Calculations on Rb₂(NO₂)Cl (Cm, no. 8) with the Bethe-Salpeter equation (on r2SCAN's bands) yield an exchange splitting between the lowest singlet and triplet excitons of 1093.8 meV and a lowest singlet exciton binding energy from the Bethe–Salpeter equation of 4.692 eV.